Simulation summary

[PBEsol] tetragonal Cu2AuAsS4 (space group P-42m): mean density of states in a window of roughly ±0.2 eV centred on EF = 0.399 states/eV per atom
[PBE] Au (space group Fm-3m), -0.8% uniaxial strain along [001]: mean density of states in a window of roughly ±0.2 eV centred on EF = 0.292 states/eV per atom, mean Fermi speed = 13.28 10⁵ m/s, energy relative to the unstrained structure = 0.138 meV atom⁻¹, uniaxial stress (tension positive) = -0.281 GPa
[PBEsol+D3] rock-salt AlAs (space group Fm-3m): mean density of states in a window of roughly ±0.2 eV centred on EF = 0.384 states/eV per atom, mean Fermi speed = 7.646 10⁵ m/s
[PBE] hexagonal Cr2PSb (space group P-6m2), constrained to the Cr2PAs lattice: mean density of states in a window of roughly ±0.2 eV centred on EF = 0.599 states/eV per atom, mean Fermi speed = 2.810 10⁵ m/s, degree of spin polarisation around EF = 33.16 %, highest spin moment of any atom = 1.909 μB
[r2SCAN] Ni6SbTe2 (space group I4mm): mean density of states in a window of roughly ±0.2 eV centred on EF = 0.638 states/eV per atom
[r2SCAN] trigonal CoCu intermetallic (space group P3m1), +1.5% biaxial (0001) strain at constant perpendicular cell length: mean density of states in a window of roughly ±0.2 eV centred on EF = 0.553 states/eV per atom, degree of spin polarisation around EF = -50.20 %, highest spin moment of any atom = 1.948 μB
[PBE] hexagonal niobium tungsten telluride (NbWTe4) (space group P-6m2), ε_[1-100] = +0.5%, uniaxial: mean density of states in a window of roughly ±0.2 eV centred on EF = 0.540 states/eV per atom
[r2SCAN] trigonal ScBP2 (space group P-3m1), 2.5 GPa: mean density of states in a window of roughly ±0.2 eV centred on EF = 0.237 states/eV per atom